Computed values

Formula & Symmetry & Theory & Result \\
\hline
Rh & P63/mmc & r2SCAN & mean imaginary dielectric constant ε₂ due to interband transitions at wavelengths of 800 to 2500 nm 98 \\
Cs2O12SnTe3 & R-3m & r2SCAN & electron DOS effective mass 0.30 mₑ; effective DOS Nc (T = 300 K) 4.1e+18 per cm³; spacing of the two lowest CBs 4.26 eV; hole effective mass mh* 3.5 mₑ; hole DOS effective mass 9.4 mₑ; Nv at 300 K 7.2e+20 per cm³ \\
thallium neptunium titanium chloride (TlNpTiCl6) & P-31c & r2SCAN+U & n(Ti 3d) per atom summed over filled states 2.6; occupied Ti 3d band centre relative to the VBM -1.20 eV; n(Cl 3p) per atom summed over filled states 5.4; occupied Cl 3p band centre relative to the VBM -4.09 eV \\
intermetallic PtGa2Al8 & C2/m & r2SCAN & optical reflectivity R at 450 nm 76 %; optical reflectivity R at 550 nm 76 %; optical reflectivity R at 633 nm 75 %; optical reflectivity R at 650 nm 75 % \\
Ba2FO3Y & P4/nmm & r2SCAN with spin–orbit coupling & spin-orbit-induced spin splitting in the valence band 0.00 meV; valence-band spin-splitting coefficient α 0.00 eV Å; spin-splitting energy ΔE (CB) 0.00 meV; coefficient α of the linear-in-k spin splitting in the conduction band 0.00 eV Å \\
intermetallic Ti6RuBi2 & P-62m & r2SCAN & Ti-3d N(EF) per eV per Ti atom 0.88; Ru-4d N(EF) per eV per Ru atom 0.50; Bi-6s N(EF) per eV per Bi atom 0.004; Bi-6p N(EF) per eV per Bi atom 0.059 \\
nickel zinc germanide (Ni12ZnGe3) & P4/mmm & r2SCAN & ρλ along the worst axis 31.5 ×10⁻¹⁶ Ω m²; spin polarisation of the current 19 % \\
K2Ni3PdF12 & R-3m & HSE06 & calculated bandgap energy 2.0 eV \\